DFT results

When K on Ga's site in beta-Ga2O3 (C2/m) (on the 4i site with 6 O neighbours at a mean 2.00 Å) is calculated with DD-RSH-CAM, the displacement of K from the lattice site in charge state 0 is 0.28 angstrom.